First-principles data

We ran HISS on a Ge dangling bond (backed by two Si and one Ge) near the interface of SiO2 on relaxed Si0.75Ge0.25(001) (1.4 Å into the Si0.75Ge0.25 from interface 1, total charge +1, reaction: Ge-H + H in a bond of the channel → bare Ge + H2) (remark: one path at one site in one model; the same calculation in HSE06 missed its lab check) and found that its transition-state energy relative to an isolated neutral dangling bond, gas-phase H2 and a hole at the valence-band maximum of Si0.75Ge0.25 is 0.79 eV and its final-state energy minus the summed energies of the lone neutral dangling bond, gas-phase H2 and a hole at the Si0.75Ge0.25 valence band edge is -0.11 eV.